Calculated properties

Calculations on LaAuZn2 [Cmcm] with MACE-MPA-0 (machine-learned potential) yield a cell volume per atom of 21 Å³ per atom. With DFT (r2SCAN), we obtain for Ag(Fe) in Rb2FeSe2O6 [#166] (substitution level 1/4) a calculated max. energy gap near EF of 1.430 eV and a calculated electronic gap between occupied and empty levels of 0.000 eV. With PBEsol+SOC, we obtain for NaTmS2 [#166] a density of states within about 0.2 eV of the Fermi energy of 1.921 states/eV per atom, a maximum local spin moment of 1.488 μB and a largest single-atom μ_orb (magnitude) of 2.560 μB. Calculations on LaSeO3F [P-1] with hybrid DFT (HSE06) yield an E_f of -2.5 eV atom⁻¹. With SOGGA, we obtain for FePd5 [#65] a calculated band gap Eg of 0.0 eV. Calculations on a neutral Se vacancy (next to 1 Fe and 2 V) in V3FeGaSe8 [R3m] (26-atom cell) with r²SCAN+rVV10 (remark: doubtful: the cells may differ in a second way, such as a distortion that only some of them made, so their differences needn't come from the stated change) yield a density of states within about 0.4 eV of the Fermi energy of 0.301 states/eV per atom, a spin polarization ratio near the Fermi energy of 20.34 %, a total spin magnetic moment of the cell of 14.19 μB and a maximum local spin moment of 2.831 μB. With DFT (PBEsol), we obtain for Ce substituting for La in La2Rh2In [P4/mbm] (1 in 12) a density of states within about 0.4 eV of the Fermi energy of 0.709 states/eV per atom. Calculations on a (10-10)-oriented film of CaLa2Te3 (approx. thickness: 12 Å, orientation: {211} (parent cubic basis), substitution: Y for outermost La) with DFT (r2SCAN) yield a density of states within about 0.2 eV of the Fermi energy of 0.676 states/eV per atom. Calculations on V(Sb)^0 (site 2 of 5) in In5Ga2As2Sb5 [#160] (42 atoms per supercell, pure elements as reference) with hybrid DFT (HSE06) (remark: doubtful: it includes the strain energy of another functional's geometry) yield a formation energy E_f of 3.2 eV. Calculations on the (001) surface of Au3CuIn [#59] (15.6 Å thick) with DFT (r2SCAN) yield a surface formation energy of 0.8 J/m2. Calculations on the (110) surface of Y3Cu [P4/mmm] (9.8 Å film) with hybrid DFT (HSE06) yield a density of states within about 0.2 eV of the Fermi energy of 1.181 states/eV per atom. Calculations on Mn4CoTe6 [#148] with DFT (PBEsol) yield a cell volume per atom of 20 Å³ per atom. Calculations on the (110) surface of Ba4GaO [#31] (12.4 Å thick) with HSE12s yield a calculated band gap Eg of 0.0 eV. Calculations on Ca3VN3 [#63] with HISS yield a calculated max. energy gap near EF of 2.383 eV and a calculated electronic gap between occupied and empty levels of 2.383 eV. Measurements on AgSbTe2 (Fm-3m) find a formation enthalpy of -44.5 kJ/mol (298 K, EMF). With revTPSS, we obtain for silver antimony telluride (AgSbTe2) [#12] (remark: doubtful: it includes the strain energy of another functional's geometry) an E_f of 0.0 eV atom⁻¹. Calculations on SrAl5Ga [#99] with MACE-MPA-0 (machine-learned potential) yield an E_f of -0.1 eV atom⁻¹.